First-principles data

According to RPA@r2SCAN, BaLa in P-6m2 (remark: doubtful: it includes the strain energy of another functional's geometry) has a formation energy per atom of 0.19 eV atom⁻¹.

According to hybrid DFT (HSE06), V3Mo2 in R-3m has an atomic volume of 13.9 A^3/atom.

At the PET-OMat-S (machine-learned potential) level, Sc3AsS2 in P-3m1 shows a minimum optical phonon frequency ω<sub>min</sub> at the Γ point (imaginary modes negative) of 129.8 cm-1.

According to SOGGA11, Sn2C in I-4m2 has a density of states within about 0.2 eV of the Fermi energy of 0.369 states/eV per atom.

According to hybrid DFT (HSE06), BaGa2O4 in Ama2 has an atomic volume of 15.9 A^3/atom.

At the B3PW91 level, Hf<sub>2</sub>ZrNi<sub>4</sub>Sb<sub>4</sub> in I-42m shows a calculated energy gap of 1.33 eV.

At the r2SCAN+SOC level, Ba<sub>2</sub>SrMg<sub>2</sub>As<sub>4</sub> in C2/m shows a ΔH<sub>mix</sub> relative to Ba<sub>3</sub>Mg<sub>2</sub>As<sub>4</sub> (C2/m) and Sr<sub>3</sub>Mg<sub>2</sub>As<sub>4</sub> (C2/m) of -12.99 meV atom⁻¹.

At the HSE06+D3(BJ) level, Te<sub>4</sub>AsP<sub>3</sub>Se<sub>2</sub> in Cm shows a calculated energy gap of 0.66 eV.

According to r2SCAN+rVV10, Ge<sub>2</sub>TiF<sub>8</sub> in C2/m (remark: without LO-TO splitting) has a highest Γ-point phonon frequency of 600 cm-1.

According to DFT (r2SCAN), VAl in Cmmm has an atomic volume of 14.0 A^3/atom.

At the PET-OMat-S (machine-learned potential) level, TiSiC<sub>2</sub> in P-4m2 shows a formation energy per atom of -0.04 eV atom⁻¹.

According to N12, rock salt InTe (-3% uniaxial strain along [111], other dimensions held) (remark: without LO-TO splitting) has a highest Γ-point phonon frequency of 84 cm-1.